Simulation summary

In3Rh2Ti3 (P-62m), point defect Nb_Ti, 1 in 9 by r²SCAN => DOS within ~0.4 eV of EF 0.608 states/eV per atom
Sc5C (R-3m), point defect B_C, 1 in 4 by r²SCAN => DOS within ~0.4 eV of EF 1.293 states/eV per atom
anticotunnite Mg2Si, point defect Pb_Mg (12-fold site), 1 in 16 by HSE => DOS within ~0.4 eV of EF 0.174 states/eV per atom
IrCaB (C2/m) by r²SCAN => DOS within ~0.4 eV of EF 0.267 states/eV per atom
Al8CoSc2 (P4/mmm), neutral point defect Al_i, 33-atom cell by MS1 => DOS within ~0.4 eV of EF 0.354 states/eV per atom
SrIr5Zn7 (C2) by HSE12 => DOS within ~0.4 eV of EF 0.315 states/eV per atom
Si6C (R3m), neutral point defect v_Si (site 11 of 12), 42-atom cell by GFN1-xTB (tight binding) => DOS within ~0.4 eV of EF 0.184 states/eV per atom
BiCu4Mg (F-43m) by SG4 (remark: doubtful) => DOS within ~0.4 eV of EF 0.339 states/eV per atom
Sn3InSe4 (P4/mmm), neutral point defect v_Se (next to 6 Sn), 32-atom cell by HSE => DOS within ~0.4 eV of EF 0.203 states/eV per atom
Rh3IrY2Ge4 (P-4m2), neutral point defect v_Y, 30-atom cell by GGA-PBEsol => DOS within ~0.4 eV of EF 0.438 states/eV per atom
Sn3Au8Ca3 (P-1), neutral point defect v_Ca (next to 12 Au and 4 Sn), 28-atom cell by r²SCAN => DOS within ~0.4 eV of EF 0.364 states/eV per atom
CuTe2Se2 (P-1), neutral point defect H_i, 30-atom cell by GGA-PBEsol => DOS within ~0.4 eV of EF 0.362 states/eV per atom